First-principles data

At the r²SCAN level, a (210)-oriented surface of A15 Nb3Ga (Pm-3n, #223) shows a vacuum work function of 4.11 eV. At the r2SCAN+rVV10 level, Os1 Se6 (P21, #4) shows a magnetization M of 0.00 Bohr magnetons per atom.